Computed values

DFT (PBEsol) run on hexagonal calcium silver antimonide CaAgSb (P-6m2, hexagonal) finished: elastic constant C33 = 48.97 GPa, elastic constant C44 = 23.85 GPa, Poisson's ratio (Hill average) = 0.269, longitudinal speed of sound in a polycrystal = 3.812 km/s, transverse speed of sound in a polycrystal = 2.144 km/s, elastic Debye temperature = 242.8 K
DFT (LDA) run on C4Te6 (P21/c), at 2 GPa (remark: doubtful: the gap is so narrow that the bands may be crossed or inverted) finished: computed smallest direct gap = 0.317 eV